Sc-doped wurtzite GaN with Sc on 33.3% of cation sites, confined to alternate (0001) planes (free of stress, Ga32Sc16N48 per cell, coherent 180° polarization switching through the hexagonal layered form) was studied in r2SCAN+rVV10, where its volume per cation site (at the transition state) equals 23.42 Å³, its c/a ratio (at the transition state) equals 1.301 and its calculated band gap (at the transition state) equals 1.26 eV. The band of the antisymmetric Si-O stretch of O bonded to two Si (mixed with the bend of OH bonded to Si; one mode per cell) at the reacting site before the step O-H* + O-SiMe2(NMe2)* → (O)2SiMe2* + HNMe2 (earlier: SiMe2(NMe2)2 binds at O-H and loses NMe2 as HNMe2) on a-SiO2 terminated by OH at an areal density of 4.1 nm⁻² (1.5 nm² supercell) was studied in PBEsol (remark: not checked against measurements; one small patch, and a learned potential made the glass; rough, from few k-points), where its infrared intensity (per cell, summed over both in-plane directions) equals 260 km/mol. A surface Ga atom (bonded to 5 O; 4.4 Å below the adsorbate-free surface's top heavy atom) beside intact adsorbed AlMe2Cl on InGaZnO4 (amorphous, 6.9 surface OH per nm²) (adsorbate coverage of 0.86 per nm²) was studied in PBEsol ΔSCF on r2SCAN+rVV10 geometries (remark: its lab check passed, but had no case like this; one small patch, and a learned potential made the glass; the surface is metastable, as it has a lower form; a bond of the surface opens), where its core-level Ga 2p3/2 binding-energy shift (relative to the substrate's own line) equals 0.28 eV. cyclo[C(CH3)N(CH3)SiN(CH3)] adsorbed on Ru(10-11) was studied in rev-vdW-DF2, where its shortest bond from adsorbate C to surface Ru equals 2.16 Å, its shortest bond from adsorbate N to surface Ru equals 2.13 Å, its shortest bond from adsorbate Si to surface Ru equals 2.44 Å, its C-C bond length within the adsorbate equals 1.51 Å, its longest C-N bond length within the adsorbate equals 1.48 Å and its N-Si bond length within the adsorbate equals 1.90 Å. Within r2SCAN, an O atom (bonded to 1 Ga and 3 Zn; 2.84 Å from the defect) at an O vacancy holding one H (charge -1; as H on metal; the missing O was bonded to 1 In, 1 Ga and 1 Zn; nearest metals In at 2.0 Å, Zn at 2.1 Å, Ga at 2.6 Å, Ga at 3.2 Å and Zn at 3.5 Å) in amorphous indium gallium zinc oxide with an atomic ratio of In:Ga:Zn = 1:2:1 (remark: such values missed their lab check; a learned potential made the glass; metals trap two of the electrons, and in HSE06 such forms are almost never as stable as charge +1; includes a lasting rearrangement of the glass) is found to have a quadrupole coupling C_Q of ¹⁷O of -1.14 MHz and a field-gradient asymmetry η of 0.84. Within HSE06//r2SCAN+rVV10, the reaction 2 N(surface) + 3 H2O(g) → 3 O(surface) + 2 NH3(g) on initially clean β-Si3N4(10-10) surface with 2 N replaced by 3 O at each of 1.5 sites per nm² (surface unit cell of 1.32 nm²) (remark: not checked against measurements; a rebuilt layer, which a real surface needn't reach) is found to have a mean reaction energy (from zero up to this coverage) of -7.14 eV and a mean reaction energy (from 0.8 per nm² up to this coverage) of -7.30 eV. the gas-phase dissociative ionization e⁻ + MgCl(OH) → Mg(OH)⁺ + Cl + 2 e⁻ was studied in ωB97M-V//ωB97X-D3(BJ) (remark: not checked against measurements), where its thermochemical threshold energy at 0 K equals 12.20 eV. Hf substituting for one Mo atom in the outermost plane of stepped Mo(321) was studied in rev-vdW-DF2, where its height of Hf above the clean surface's top atoms equals 0.26 Å, its displacement of Hf from the lattice site equals 0.27 Å, its distance from Hf to the nearest Mo equals 2.76 Å, its Bader charge of Hf equals 0.74 e and its largest displacement of a host atom equals 0.06 Å.